First-principles data

According to HSE06@PBE, the (010) face of Ge₂SiN₄ (P2₁/m, No. 11) (6.0 Å thick) has a conduction band minimum below the vacuum level of 4.5 eV. According to revPBE+D3(BJ), silicon-site germanium in LaCu₂Si₂ (I4/mmm, No. 139) (sublattice concentration 1/10) has a mean density of states in a window of roughly ±0.4 eV centred on EF of 0.260 states/eV per atom. According to r²SCAN, Ge substituting for Al (site 4 of 4) in InAl2Sb3 (P1) (1 in 8) has a substitution energy of 1.3 eV. At the GGA-PBE level, a nanosheet of TiSTe (P3m1, No. 156) (2 monolayers) shows a mean density of states in a window of roughly ±0.2 eV centred on EF of 0.417 states/eV per atom. At the PBE+D3(BJ) level, a nanosheet of MnCo₂O₆ (C2/m, No. 12) (1 layer thick) shows an energy of cleavage of 0.3 J/m^2. At the GGA-PBEsol level, a neutral selenium-on-sulfur antisite (site 1 of 2) in Cu₂In₂S₃Se (C2, No. 5) (calculated in a cell of 32 atoms) shows a mean outward relaxation of the nearest neighbours around the defect of 0.105 angstrom and a maximum host-atom displacement of 0.164 angstrom. According to PBEsol+D3(BJ), orthorhombic AgF₂ has a mean density of states in a window of roughly ±0.4 eV centred on EF of 0.535 states/eV per atom. At the MACE-MPA-0 (machine-learned potential) level, arsenic-site tin in In₄AlGaP₄As₂ (P2, No. 3) (sublattice concentration 1/4) shows a substitution energy of 1.1 eV.